Calculated properties

At the PBE level, ordered GeS0.5Se0.5 (Pmm2, No. 25) shows an energy of formation of -0.21 eV/atom.
According to revPBE, the Ru-Ni-Al compound RuNiAl2 (P4/mmm, No. 123) (remark: doubtful: it includes the strain energy of another functional's geometry) has an energy of formation of -0.66 eV/atom.
Experimentally, Mg3Sb2 (P-3m1) has a formation enthalpy of -71.74 kcal/mol (α, 298 K). According to r2SCAN, anti-La2O3-type Mg3Sb2 has an energy of formation of -0.49 eV/atom.
At the PBEsol level, the palladium nickel silicide PdNiSi (F-43m, No. 216) shows an energy of formation of -0.19 eV/atom.
At the PBEsol level, the Ti-Pt-Al compound TiPtAl2 (Pmc21, No. 26) shows an energy of formation of -0.61 eV/atom.
At the LDA level, HfS2O6 (Pa-3, No. 205) (remark: doubtful: it includes the strain energy of another functional's geometry) shows an energy of formation of -2.29 eV/atom.
At the PBE level, NbMoN2 (R-3m) shows an energy of formation of -0.48 eV/atom.
At the WC level, the cesium sodium silver fluoride Cs2NaAgF6 (Fm-3m, No. 225) shows an energy of formation of -2.13 eV/atom.